Simulation summary

titanium arsenide in P6<sub>3</sub>/mmc by GGA-PBEsol → bulk modulus K 131 GPa
Zr<sub>3</sub>Ta<sub>2</sub>Ga<sub>2</sub>Si in Cmcm by r²SCAN → bulk modulus K 151 GPa
CoNi<sub>4</sub>Be<sub>5</sub> in R-3m by r²SCAN → bulk modulus K 203 GPa
NiAu<sub>3</sub> in P4/nmm by r²SCAN → bulk modulus K 161 GPa
Th<sub>11</sub>Os<sub>14</sub>Ta<sub>4</sub>B<sub>2</sub>O<sub>20</sub> in P4/mmm by r²SCAN → bulk modulus K 234 GPa
RuVF<sub>6</sub> in P-1 by r²SCAN+U → bulk modulus K 40 GPa
L12 TiPd<sub>3</sub> in Pm-3m by r²SCAN → bulk modulus K 199 GPa
RbKZrCl<sub>3</sub>F<sub>3</sub> in P-3 by r²SCAN → bulk modulus K 13 GPa